Relaxed structures from a DFT study of the reaction C8H17S* + H2O → OctSH + OH* at a full inhibitor layer of 1-octanethiol (bound by OctSH → C8H17S* + ½ H2; 6.1 per nm²) on bare W(110)

They can include metastable forms and reference structures, such as a clean host or a free molecule. Learned potentials proposed many of the starting structures, and made any amorphous part.

A slab (C72H153S9W84), relaxed in r2SCAN+rVV10 with the first 42 atoms held:
318
Lattice="12.9382 0 0 -5.9863 11.47 0 0 0 35" pbc="T T F"
W 3.862 0.273 6
W 11.586 0.819 6
W 6.373 1.365 6
W 1.159 1.912 6
W 8.883 2.458 6
W 3.669 3.004 6
W -1.545 3.55 6
W 6.179 4.096 6
W 0.965 4.643 6
W 8.69 5.189 6
W 3.476 5.735 6
W -1.738 6.281 6
W 5.986 6.827 6
W 0.772 7.374 6
W 8.497 7.92 6
W 3.283 8.466 6
W -1.931 9.012 6
W 5.793 9.558 6
W 0.579 10.104 6
W -4.635 10.651 6
W 3.09 11.197 6
W 0 0 8.235
W 7.724 0.546 8.235
W 2.51 1.092 8.235
W 10.235 1.639 8.235
W 5.021 2.185 8.235
W -0.193 2.731 8.235
W 7.531 3.277 8.235
W 2.317 3.823 8.235
W 10.042 4.37 8.235
W 4.828 4.916 8.235
W -0.386 5.462 8.235
W 7.338 6.008 8.235
W 2.124 6.554 8.235
W -3.09 7.101 8.235
W 4.635 7.647 8.235
W -0.579 8.193 8.235
W 7.145 8.739 8.235
W 1.931 9.285 8.235
W -3.283 9.832 8.235
W 4.441 10.378 8.235
W -0.772 10.924 8.235
W 3.857 0.271 10.477
W 11.588 0.823 10.473
W 6.373 1.361 10.476
W 1.158 1.918 10.465
W 8.878 2.467 10.465
W 3.68 3.003 10.465
W -1.538 3.552 10.464
W 6.174 4.095 10.478
W 0.968 4.646 10.471
W 8.689 5.184 10.476
W 3.475 5.741 10.463
W -1.744 6.291 10.464
W 5.996 6.827 10.466
W 0.779 7.377 10.463
W 8.492 7.919 10.478
W 3.285 8.469 10.472
W -1.931 9.008 10.476
W 5.793 9.565 10.464
W 0.574 10.114 10.465
W -4.624 10.65 10.467
W 3.096 11.2 10.463
W 12.93 0.012 12.643
W 10.247 1.64 12.643
W -0.191 2.738 12.642
W 2.31 3.835 12.64
W -0.375 5.463 12.64
W 2.124 6.559 12.641
W 4.626 7.659 12.643
W 1.944 9.287 12.642
W 4.443 10.383 12.642
W 7.734 0.553 12.671
W 2.507 1.103 12.67
W 5.021 2.197 12.674
W 7.542 3.282 12.668
W 10.052 4.375 12.67
W 4.824 4.926 12.67
W 7.337 6.021 12.673
W -3.08 7.105 12.664
W -0.57 8.199 12.67
W 7.142 8.751 12.67
W -3.283 9.844 12.678
W -0.761 10.927 12.663
S 11.316 0.381 14.478
S 0.703 4.214 14.476
S 3.008 8.02 14.478
S 6.336 0.403 14.657
S 5.317 3.628 14.671
S 8.659 4.225 14.66
S 7.632 7.45 14.67
S -1.967 8.055 14.656
S -2.994 11.279 14.674
H 9.349 2.141 15.731
H 3.136 3.292 15.718
H -1.281 5.973 15.729
H 5.451 7.114 15.718
H 1.035 9.79 15.731
H -5.178 10.947 15.719
H -0.935 3.208 15.937
H 3.69 10.858 15.946
H 4.265 1.954 16.004
H 0.602 2.306 15.951
H 7.648 2.552 16.025
C 8.667 2.948 16.009
C 4.161 3.043 16.002
C 0.152 3.301 16.02
H 6.581 5.777 16.005
H 2.905 6.124 15.966
H -2.982 6.385 16.023
C -1.963 6.78 16.008
C 6.476 6.866 16.002
H 1.372 7.033 15.952
C 2.46 7.122 16.032
H -4.052 9.607 16.005
H 5.223 9.949 15.96
H -0.665 10.204 16.026
C 0.355 10.598 16.009
C -4.154 10.696 16.003
C 4.778 10.946 16.028
C 11.199 0.227 17.273
H 12.288 0.349 17.266
H 6.207 0.795 17.346
H 10.782 1.24 17.255
C 4.598 3.645 17.326
C 9.018 3.632 17.32
C 0.581 4.05 17.268
H 1.67 4.174 17.265
H 8.532 4.616 17.345
H 0.163 5.063 17.251
C -1.611 7.463 17.318
C 6.913 7.468 17.326
C 2.896 7.875 17.275
H 3.986 7.997 17.267
H -2.101 8.446 17.346
H 2.479 8.888 17.256
C -3.716 11.296 17.328
C 0.708 11.281 17.319
H 7.772 0.017 17.356
H 1.967 0.879 17.381
H 5.695 3.652 17.365
H 10.095 3.835 17.36
H 4.297 4.699 17.377
H 8.01 7.476 17.365
H -0.534 7.671 17.355
H 6.611 8.522 17.376
H -2.618 11.305 17.366
H 9.017 1.844 18.546
H 4.434 1.853 18.504
H 7.495 2.703 18.522
H 2.984 2.828 18.52
C 4.078 2.89 18.546
C 0.151 3.341 18.549
H -1.603 5.673 18.54
H 6.75 5.676 18.504
H -3.127 6.528 18.523
H 5.3 6.652 18.522
C 6.394 6.714 18.546
H -3.874 9.501 18.504
H 0.714 9.493 18.544
H -0.81 10.349 18.524
H -5.325 10.475 18.526
C -4.231 10.538 18.548
H 0.558 2.321 18.557
C 8.582 2.851 18.556
H -0.941 3.223 18.551
H 2.877 6.148 18.566
C -2.04 6.679 18.553
H 1.377 7.048 18.561
C 2.469 7.167 18.557
H 5.192 9.969 18.563
C 0.277 10.499 18.555
H 3.693 10.869 18.559
C 4.785 10.989 18.555
C 11.206 0.248 19.821
H 12.297 0.365 19.82
H 6.235 0.759 19.832
H 10.799 1.267 19.817
H 5.621 3.624 19.85
C 8.962 3.563 19.847
C 0.585 4.069 19.816
H 1.676 4.185 19.816
H 8.552 4.581 19.832
H 0.179 5.088 19.812
C -1.659 7.388 19.845
H 7.939 7.447 19.849
C 2.904 7.896 19.823
H 3.994 8.013 19.823
H -2.069 8.407 19.832
H 2.497 8.916 19.819
C 0.658 11.21 19.847
H -2.685 11.269 19.849
H 1.831 0.741 19.898
C 4.527 3.534 19.851
H 10.052 3.688 19.885
H 4.15 4.564 19.895
C 6.844 7.357 19.851
H -0.569 7.514 19.882
H 6.467 8.388 19.896
C -3.779 11.18 19.853
H 1.749 11.335 19.884
H 4.482 1.758 21.069
H 8.877 1.819 21.109
H 0.553 2.332 21.087
H 2.991 2.671 21.091
C 4.083 2.781 21.097
H 7.399 2.751 21.085
C 8.492 2.847 21.106
H -0.942 3.236 21.083
C 0.15 3.354 21.088
H -1.742 5.643 21.104
H 6.8 5.581 21.069
H 2.873 6.159 21.094
H 5.309 6.494 21.091
H -3.22 6.574 21.084
C 6.401 6.604 21.097
C -2.127 6.67 21.103
H 1.378 7.062 21.091
C 2.469 7.181 21.095
H -3.822 9.404 21.071
H 0.573 9.466 21.108
H 5.19 9.981 21.093
H -5.313 10.317 21.095
C -4.221 10.426 21.099
H -0.905 10.399 21.085
C 0.189 10.494 21.105
H 3.694 10.883 21.089
C 4.786 11.002 21.093
C 11.196 0.24 22.373
H 12.287 0.357 22.384
H 1.806 0.661 22.412
H 6.216 0.755 22.387
H 10.79 1.26 22.381
C 4.516 3.46 22.389
H 5.609 3.568 22.395
C 8.917 3.55 22.388
H 10.011 3.649 22.402
C 0.574 4.061 22.368
H 1.665 4.177 22.379
H 4.122 4.486 22.41
H 8.531 4.578 22.387
H 0.169 5.081 22.376
C 6.834 7.283 22.389
C -1.702 7.372 22.386
H 7.927 7.391 22.396
H -0.608 7.47 22.4
C 2.893 7.888 22.376
H 3.984 8.005 22.387
H 6.44 8.308 22.41
H -2.087 8.4 22.386
H 2.487 8.908 22.383
C -3.786 11.106 22.39
H -2.694 11.213 22.396
C 0.614 11.197 22.387
H 1.708 11.295 22.402
H 4.457 1.698 23.617
H 8.848 1.81 23.645
H 0.533 2.307 23.609
H 2.979 2.625 23.634
C 4.07 2.723 23.644
H 7.367 2.732 23.63
H -0.962 3.207 23.605
C 0.128 3.327 23.626
H 6.774 5.52 23.617
H -1.77 5.631 23.641
H 2.852 6.135 23.617
H 5.296 6.448 23.634
C 6.388 6.546 23.644
H -3.252 6.553 23.627
C -2.16 6.655 23.648
H 1.357 7.034 23.612
C 2.447 7.154 23.634
H -3.845 9.343 23.619
H 0.545 9.457 23.644
H 5.169 9.957 23.615
H -5.324 10.271 23.636
C -4.232 10.369 23.646
H -0.936 10.379 23.629
H 3.674 10.856 23.61
C 4.764 10.976 23.632
C 8.458 2.835 23.651
C 0.155 10.481 23.65
C 11.166 0.204 24.918
C 4.514 3.408 24.929
C 8.884 3.542 24.93
C 0.544 4.025 24.913
C 6.832 7.23 24.929
C -1.735 7.362 24.928
C 2.862 7.852 24.921
C -3.788 11.054 24.931
C 0.581 11.189 24.93
H 12.253 0.304 24.978
H 1.809 0.605 24.987
H 6.151 0.728 24.98
H 10.742 1.211 24.974
H 5.604 3.475 24.986
H 9.972 3.639 24.983
H 1.631 4.124 24.972
H 4.125 4.429 24.985
H 8.467 4.552 24.98
H 0.121 5.031 24.969
H 7.922 7.296 24.986
H -0.646 7.459 24.981
H 3.949 7.952 24.98
H 6.444 8.251 24.986
H -2.152 8.371 24.979
H 2.439 8.858 24.976
H -2.697 11.122 24.987
H 1.67 11.285 24.982
H 4.166 2.87 25.813
H 8.554 2.999 25.818
H 0.211 3.472 25.794
H 6.483 6.692 25.813
H -2.064 6.818 25.816
H 2.529 7.3 25.802
H -4.135 10.516 25.815
H 0.252 10.646 25.818
H 4.846 11.123 25.8

A slab (C72H153S9W84), relaxed in r2SCAN+rVV10 with the first 42 atoms held:
318
Lattice="12.9382 0 0 -5.9863 11.47 0 0 0 35" pbc="T T F"
W 3.862 0.273 6
W 11.586 0.819 6
W 6.373 1.365 6
W 1.159 1.912 6
W 8.883 2.458 6
W 3.669 3.004 6
W -1.545 3.55 6
W 6.179 4.096 6
W 0.965 4.643 6
W 8.69 5.189 6
W 3.476 5.735 6
W -1.738 6.281 6
W 5.986 6.827 6
W 0.772 7.374 6
W 8.497 7.92 6
W 3.283 8.466 6
W -1.931 9.012 6
W 5.793 9.558 6
W 0.579 10.104 6
W -4.635 10.651 6
W 3.09 11.197 6
W 0 0 8.235
W 7.724 0.546 8.235
W 2.51 1.092 8.235
W 10.235 1.639 8.235
W 5.021 2.185 8.235
W -0.193 2.731 8.235
W 7.531 3.277 8.235
W 2.317 3.823 8.235
W 10.042 4.37 8.235
W 4.828 4.916 8.235
W -0.386 5.462 8.235
W 7.338 6.008 8.235
W 2.124 6.554 8.235
W -3.09 7.101 8.235
W 4.635 7.647 8.235
W -0.579 8.193 8.235
W 7.145 8.739 8.235
W 1.931 9.285 8.235
W -3.283 9.832 8.235
W 4.441 10.378 8.235
W -0.772 10.924 8.235
W 3.858 0.271 10.477
W 11.589 0.823 10.472
W 6.373 1.361 10.477
W 1.158 1.918 10.464
W 8.877 2.467 10.465
W 3.68 3.003 10.465
W -1.539 3.553 10.464
W 6.175 4.095 10.477
W 0.968 4.646 10.472
W 8.69 5.184 10.477
W 3.475 5.742 10.463
W -1.744 6.29 10.465
W 5.997 6.827 10.466
W 0.779 7.376 10.463
W 8.492 7.918 10.477
W 3.285 8.47 10.473
W -1.931 9.007 10.477
W 5.792 9.565 10.464
W 0.574 10.114 10.466
W -4.624 10.65 10.465
W 3.096 11.2 10.464
W -0.006 0.011 12.641
W 10.247 1.639 12.641
W -0.19 2.737 12.642
W 2.311 3.834 12.642
W -0.374 5.462 12.641
W 2.126 6.559 12.641
W 4.628 7.658 12.643
W 1.944 9.286 12.643
W 4.444 10.384 12.642
W 7.735 0.551 12.67
W 2.508 1.104 12.67
W 5.02 2.196 12.67
W 7.542 3.282 12.669
W 10.052 4.375 12.669
W 4.826 4.927 12.669
W 7.337 6.02 12.671
W -3.079 7.105 12.669
W -0.569 8.198 12.669
W 7.143 8.75 12.67
W -3.283 9.843 12.671
W -0.761 10.928 12.668
S 11.323 0.386 14.477
S 0.7 4.207 14.477
S 3.011 8.019 14.477
S 6.345 0.396 14.663
S 5.323 3.626 14.666
S 8.664 4.219 14.663
S 7.638 7.449 14.667
S -1.958 8.043 14.662
S -2.983 11.272 14.667
H 9.363 2.135 15.726
H 3.146 3.286 15.718
H -1.261 5.958 15.726
H 5.461 7.109 15.718
H 1.057 9.781 15.726
H -5.16 10.932 15.72
H 3.698 10.867 15.947
H 4.276 1.948 16.001
H 0.592 2.301 15.954
H 7.659 2.535 16.018
C 8.676 2.937 16.007
C 4.171 3.037 16
H -0.936 3.219 15.951
C 0.152 3.301 16.027
H 6.592 5.772 16.001
H 2.905 6.12 15.96
H -2.964 6.36 16.018
C -1.947 6.761 16.007
C 6.486 6.86 16.001
H 1.378 7.038 15.957
C 2.467 7.12 16.031
H -4.028 9.596 16.002
H 5.225 9.948 15.951
H -0.647 10.181 16.018
C 0.37 10.583 16.007
C -4.134 10.684 16.001
C 4.786 10.948 16.025
C 11.217 0.221 17.271
H 12.307 0.336 17.261
H 10.807 1.238 17.258
C 4.612 3.637 17.324
C 9.02 3.616 17.321
C 0.597 4.045 17.273
H 1.687 4.161 17.261
H 0.186 5.061 17.26
C -1.602 7.439 17.321
C 6.926 7.462 17.324
C 2.913 7.867 17.274
H 4.003 7.983 17.262
H 2.502 8.883 17.26
C -3.694 11.285 17.324
C 0.714 11.262 17.321
H 7.777 0.003 17.363
H 6.207 0.772 17.352
H 1.99 0.869 17.376
H 5.709 3.643 17.361
H 10.096 3.828 17.363
H 8.527 4.596 17.351
H 4.311 4.692 17.375
H 8.024 7.47 17.36
H -0.526 7.65 17.363
H -2.094 8.42 17.351
H 6.623 8.515 17.376
H -2.597 11.293 17.361
H 4.449 1.845 18.501
H 9.033 1.821 18.537
H 7.505 2.669 18.517
H 3 2.822 18.522
C 4.095 2.883 18.544
H -1.59 5.645 18.537
H 6.768 5.668 18.501
H -3.118 6.493 18.517
H 5.317 6.643 18.523
C 6.411 6.706 18.545
H -3.853 9.492 18.502
H 0.727 9.467 18.537
H -0.801 10.315 18.518
H -5.304 10.466 18.523
C -4.209 10.529 18.545
H 0.578 2.317 18.562
C 8.591 2.825 18.552
H -0.921 3.218 18.561
C 0.171 3.337 18.555
H 2.894 6.14 18.564
C -2.032 6.649 18.552
H 1.396 7.042 18.564
C 2.487 7.16 18.557
H 5.209 9.962 18.559
C 0.285 10.471 18.552
H 3.712 10.865 18.559
C 4.803 10.983 18.553
C 11.228 0.24 19.819
H 12.319 0.356 19.816
H 6.23 0.725 19.837
H 10.822 1.259 19.816
C 4.547 3.525 19.848
C 8.965 3.532 19.848
H 5.642 3.615 19.844
C 0.608 4.065 19.821
H 1.699 4.182 19.818
H 8.55 4.549 19.837
H 0.201 5.084 19.817
C 6.863 7.349 19.848
C -1.657 7.356 19.848
H 7.958 7.44 19.844
C 2.926 7.888 19.823
H 4.017 8.004 19.82
H -2.072 8.373 19.836
H 2.52 8.907 19.819
C -3.758 11.172 19.849
C 0.659 11.178 19.848
H -2.663 11.264 19.845
H 1.851 0.733 19.895
H 10.055 3.662 19.887
H 4.17 4.556 19.894
H -0.567 7.486 19.888
H 6.485 8.379 19.894
H 1.749 11.309 19.887
H 4.508 1.75 21.067
H 8.889 1.782 21.102
H 0.581 2.328 21.091
H 3.015 2.659 21.09
H 7.405 2.706 21.081
C 4.107 2.772 21.095
C 8.498 2.808 21.102
H -0.915 3.229 21.09
C 0.176 3.349 21.093
H -1.735 5.607 21.103
H 6.828 5.574 21.068
H 2.897 6.151 21.093
H -3.218 6.532 21.08
H 5.333 6.48 21.09
C -2.125 6.633 21.102
C 6.425 6.595 21.096
H 1.402 7.053 21.092
C 2.493 7.172 21.095
H -3.795 9.397 21.068
H 0.584 9.429 21.103
H 5.213 9.973 21.09
H -5.289 10.305 21.091
C -4.197 10.418 21.096
H -0.9 10.352 21.081
C 0.193 10.455 21.103
H 3.718 10.876 21.089
C 4.809 10.994 21.091
C 11.222 0.231 22.371
H 12.313 0.346 22.381
H 1.823 0.654 22.408
H 6.207 0.712 22.389
H 10.817 1.251 22.379
C 4.54 3.452 22.386
C 8.918 3.509 22.387
H 5.632 3.564 22.392
H 10.012 3.613 22.404
C 0.602 4.056 22.373
H 1.693 4.172 22.383
H 4.143 4.476 22.407
H 8.528 4.535 22.389
H 0.196 5.076 22.381
C -1.706 7.334 22.387
C 6.856 7.278 22.386
H -0.613 7.438 22.404
H 7.948 7.392 22.392
C 2.92 7.878 22.374
H 4.011 7.993 22.385
H 6.456 8.3 22.407
H -2.097 8.36 22.389
H 2.516 8.899 22.383
C -3.765 11.1 22.387
H -2.673 11.213 22.393
C 0.612 11.156 22.387
H 1.705 11.262 22.404
H 4.486 1.689 23.614
H 8.858 1.766 23.641
H 0.561 2.302 23.612
H 3.005 2.612 23.632
C 4.096 2.714 23.641
H 7.371 2.678 23.625
C 8.462 2.788 23.648
H -0.933 3.203 23.611
C 0.157 3.321 23.631
H 6.808 5.515 23.615
H -1.767 5.591 23.641
H 2.876 6.124 23.614
H 5.324 6.433 23.633
H -3.254 6.503 23.625
C 6.415 6.538 23.642
C -2.163 6.613 23.648
H 1.383 7.028 23.612
C 2.474 7.145 23.632
H -3.816 9.338 23.615
H 0.554 9.414 23.641
H 5.193 9.947 23.61
H -5.299 10.259 23.633
H -0.935 10.325 23.625
C -4.208 10.361 23.642
C 0.156 10.435 23.648
H 3.7 10.85 23.609
C 4.79 10.967 23.629
C 11.196 0.192 24.916
C 4.539 3.4 24.927
C 8.881 3.496 24.929
C 0.576 4.018 24.918
C 6.856 7.226 24.927
C -1.744 7.321 24.929
C 2.893 7.84 24.919
C -3.766 11.049 24.927
C 0.575 11.144 24.929
H 12.284 0.29 24.973
H 1.828 0.598 24.983
H 6.137 0.681 24.98
H 10.775 1.199 24.974
H 5.629 3.47 24.982
H 9.969 3.599 24.983
H 1.663 4.115 24.976
H 4.147 4.42 24.983
H 8.458 4.503 24.981
H 0.154 5.024 24.975
H 7.946 7.301 24.981
H -0.656 7.424 24.984
H 3.981 7.935 24.978
H 6.46 8.244 24.984
H -2.167 8.328 24.981
H 2.474 8.848 24.976
H -2.676 11.12 24.983
H 1.662 11.248 24.984
H 4.194 2.86 25.811
H 8.554 2.949 25.816
H 0.243 3.465 25.799
H 6.514 6.684 25.811
H -2.072 6.774 25.816
H 2.558 7.289 25.801
H -4.111 10.509 25.812
H 0.247 10.598 25.816
H 4.877 11.11 25.797

A slab (C72H153S9W84), relaxed in r2SCAN+rVV10 with the first 42 atoms held:
318
Lattice="12.9382 0 0 -5.9863 11.47 0 0 0 35" pbc="T T F"
W 3.862 0.273 6
W 11.586 0.819 6
W 6.373 1.365 6
W 1.159 1.912 6
W 8.883 2.458 6
W 3.669 3.004 6
W -1.545 3.55 6
W 6.179 4.096 6
W 0.965 4.643 6
W 8.69 5.189 6
W 3.476 5.735 6
W -1.738 6.281 6
W 5.986 6.827 6
W 0.772 7.374 6
W 8.497 7.92 6
W 3.283 8.466 6
W -1.931 9.012 6
W 5.793 9.558 6
W 0.579 10.104 6
W -4.635 10.651 6
W 3.09 11.197 6
W 0 0 8.235
W 7.724 0.546 8.235
W 2.51 1.092 8.235
W 10.235 1.639 8.235
W 5.021 2.185 8.235
W -0.193 2.731 8.235
W 7.531 3.277 8.235
W 2.317 3.823 8.235
W 10.042 4.37 8.235
W 4.828 4.916 8.235
W -0.386 5.462 8.235
W 7.338 6.008 8.235
W 2.124 6.554 8.235
W -3.09 7.101 8.235
W 4.635 7.647 8.235
W -0.579 8.193 8.235
W 7.145 8.739 8.235
W 1.931 9.285 8.235
W -3.283 9.832 8.235
W 4.441 10.378 8.235
W -0.772 10.924 8.235
W 6.161 4.1 10.44
W 3.856 0.273 10.469
W 11.595 0.813 10.457
W 6.374 1.361 10.485
W 1.155 1.922 10.459
W 8.871 2.459 10.483
W 3.677 3.001 10.458
W -1.558 3.541 10.49
W 0.965 4.648 10.469
W 8.691 5.187 10.48
W 3.469 5.744 10.457
W -1.738 6.295 10.472
W 5.993 6.83 10.453
W 0.778 7.377 10.466
W 8.498 7.917 10.48
W 3.287 8.472 10.47
W -1.93 9.002 10.488
W 5.793 9.56 10.462
W 0.576 10.116 10.469
W -4.623 10.648 10.463
W 3.109 11.206 10.483
W 0 0.013 12.621
W 5.01 2.19 12.646
W -0.18 2.741 12.632
W 2.325 3.833 12.64
W 10.088 4.449 12.637
W 7.328 5.994 12.618
W 2.136 6.551 12.638
W 4.639 7.646 12.638
W 1.952 9.278 12.648
W -3.288 9.851 12.645
W 7.716 0.499 12.682
W 2.515 1.103 12.669
W 7.517 3.308 12.662
W 4.832 4.924 12.651
W -0.353 5.464 12.66
W -0.562 8.194 12.67
W 7.146 8.746 12.664
W 4.449 10.377 12.653
W -0.761 10.939 12.698
W 10.255 1.631 12.766
W -3.097 7.12 12.762
S 9.143 3.044 14.41
S 11.396 0.274 14.504
S 0.742 4.169 14.482
S 3.045 8.011 14.475
S 5.484 3.63 14.611
S 7.813 7.37 14.572
S -2.917 11.255 14.643
S 6.39 0.331 14.706
S -1.858 8.026 14.716
H 3.358 3.188 15.7
H -1.074 5.926 15.71
H 5.793 6.711 15.733
H 1.14 9.698 15.711
H -5.051 10.847 15.749
H 0.697 2.222 15.908
H 2.916 6.061 15.896
H 4.559 1.917 16.01
C 4.394 2.997 15.993
H -0.834 3.129 15.988
C 0.256 3.217 16.024
H 7.123 5.58 16.026
H -2.792 6.241 16.004
C 6.853 6.639 15.999
C -1.794 6.69 16.009
H 1.43 7.041 15.986
C 2.523 7.076 16.017
H -3.87 9.546 16.014
H 5.317 9.846 15.971
C 0.467 10.499 16.025
C -4.013 10.63 16.011
H 3.79 10.752 15.999
H 7.602 2.443 16.089
C 8.692 2.512 16.127
H -0.55 10.098 16.062
C 4.878 10.845 16.057
H 9.094 1.502 16.205
H 1.833 4.029 17.236
H 8.752 4.407 17.151
H 4.146 7.817 17.215
C 11.334 0.115 17.295
H 12.424 0.224 17.265
H 10.934 1.136 17.293
C 9.156 3.395 17.263
H 10.247 3.494 17.261
C 4.796 3.647 17.303
H 5.89 3.718 17.348
C 0.741 3.939 17.268
H 4.433 4.682 17.336
H 0.355 4.965 17.269
C -1.481 7.342 17.345
C 7.211 7.352 17.288
C 3.051 7.766 17.261
H 6.823 8.379 17.265
H 2.7 8.805 17.278
C 0.852 11.143 17.347
C -3.558 11.254 17.319
H -2.461 11.28 17.335
H 6.386 0.672 17.4
H 2.109 0.833 17.362
H 8.303 7.45 17.353
H -0.411 7.581 17.398
H -1.997 8.311 17.393
H 1.936 11.307 17.384
H 4.72 1.86 18.498
H 3.223 2.762 18.503
C 4.313 2.879 18.531
H -1.43 5.529 18.534
H 7.104 5.603 18.536
H 2.996 6.034 18.546
H -2.976 6.348 18.529
H 5.615 6.518 18.489
C 6.706 6.627 18.532
C 2.622 7.066 18.547
H -3.662 9.475 18.521
H -0.678 10.219 18.543
H 9.031 1.732 18.622
H 0.716 2.213 18.562
H 7.584 2.706 18.563
C 8.68 2.771 18.576
H -0.773 3.128 18.57
C 0.32 3.236 18.555
C -1.893 6.523 18.563
H 1.527 6.982 18.567
H 0.837 9.344 18.555
H 5.352 9.863 18.591
H -5.133 10.417 18.551
C 0.411 10.354 18.574
C -4.04 10.505 18.556
H 3.846 10.752 18.597
C 4.936 10.879 18.582
C 11.362 0.151 19.839
H 12.451 0.276 19.831
H 10.947 1.167 19.829
C 9.126 3.496 19.836
C 4.726 3.551 19.834
H 5.814 3.701 19.835
C 0.771 3.964 19.817
H 1.863 4.068 19.81
H 8.759 4.529 19.824
H 0.377 4.988 19.81
C 7.103 7.329 19.824
H 8.192 7.467 19.841
C 3.094 7.78 19.809
H 4.188 7.864 19.796
H -1.951 8.242 19.85
H 6.68 8.342 19.834
H 2.717 8.81 19.807
C -3.584 11.171 19.848
H -2.492 11.284 19.83
H 6.389 0.607 19.86
H 2.003 0.723 19.888
H 10.221 3.57 19.852
H 4.294 4.56 19.874
C -1.527 7.229 19.862
H -0.438 7.37 19.9
C 0.803 11.053 19.869
H 1.895 11.168 19.903
H 4.769 1.778 21.054
H 9 1.752 21.09
H 0.73 2.236 21.1
H 3.236 2.618 21.08
H 7.548 2.723 21.079
C 4.322 2.78 21.083
C 8.644 2.79 21.098
H -0.759 3.15 21.093
C 0.334 3.26 21.095
H -1.585 5.484 21.125
H 7.098 5.575 21.072
H 3.038 6.054 21.093
H -3.076 6.398 21.104
H 5.579 6.441 21.063
C -1.984 6.507 21.121
C 6.667 6.585 21.08
H 1.557 6.981 21.085
C 2.651 7.081 21.087
H 0.723 9.312 21.132
H -3.569 9.408 21.083
H 5.361 9.892 21.12
H -0.759 10.239 21.106
H -5.084 10.28 21.11
C 0.334 10.338 21.127
C -3.995 10.42 21.106
H 3.862 10.79 21.123
C 4.953 10.912 21.119
C 11.37 0.158 22.391
H 12.461 0.275 22.396
H 6.355 0.604 22.399
H 1.994 0.665 22.405
H 10.964 1.178 22.394
C 4.727 3.481 22.373
C 9.085 3.463 22.389
H 10.18 3.539 22.407
H 5.813 3.636 22.379
C 0.766 3.972 22.369
H 1.858 4.08 22.377
H 4.288 4.488 22.392
H 8.72 4.498 22.409
H 0.368 4.994 22.373
C -1.565 7.219 22.399
H -0.472 7.329 22.413
C 7.065 7.294 22.368
H 8.153 7.442 22.383
C 3.087 7.79 22.362
H 4.18 7.892 22.371
H -1.96 8.244 22.393
H 6.633 8.303 22.377
H 2.695 8.816 22.365
C 0.757 11.047 22.406
C -3.57 11.121 22.389
H 1.851 11.15 22.42
H -2.481 11.258 22.388
H 4.739 1.717 23.6
H 8.992 1.704 23.618
H 0.713 2.225 23.619
H 3.226 2.586 23.623
H 7.517 2.637 23.604
C 4.313 2.727 23.629
C 8.609 2.731 23.637
H -0.773 3.139 23.615
C 0.318 3.248 23.633
H 7.055 5.536 23.603
H 3.02 6.044 23.613
H -3.108 6.397 23.648
H 5.547 6.414 23.609
C 6.635 6.549 23.624
H 1.54 6.968 23.604
C 2.632 7.07 23.625
H -3.574 9.365 23.628
H 5.346 9.881 23.64
H -5.079 10.249 23.645
H -0.791 10.227 23.649
H 3.853 10.785 23.64
H -1.619 5.486 23.666
C -2.017 6.507 23.667
H 0.698 9.316 23.674
C 0.3 10.337 23.672
C -3.99 10.379 23.651
C 4.943 10.902 23.655
C 11.354 0.134 24.937
C 4.736 3.427 24.914
C 9.028 3.414 24.932
C 0.745 3.947 24.915
C -1.594 7.225 24.942
C 7.051 7.251 24.91
C 3.06 7.766 24.909
C -3.561 11.084 24.931
C 0.719 11.057 24.947
H 12.442 0.227 24.992
H 2.005 0.622 24.985
H 6.283 0.594 24.989
H 10.937 1.143 24.987
H 5.823 3.533 24.967
H 10.116 3.508 24.993
H 1.833 4.028 24.975
H 4.31 4.433 24.972
H 8.613 4.424 24.997
H 0.339 4.96 24.965
H -0.506 7.33 24.992
H 8.138 7.353 24.97
H 4.148 7.843 24.97
H -2.018 8.232 24.988
H 6.629 8.259 24.963
H 2.658 8.782 24.958
H -2.473 11.185 24.981
H 1.807 11.161 25
H 4.41 2.875 25.798
H 8.691 2.857 25.808
H 0.402 3.406 25.8
H -1.919 6.684 25.834
H 6.717 6.703 25.794
H 2.712 7.227 25.792
H -3.888 10.538 25.819
H 0.392 10.519 25.839
H 5.034 11.06 25.822
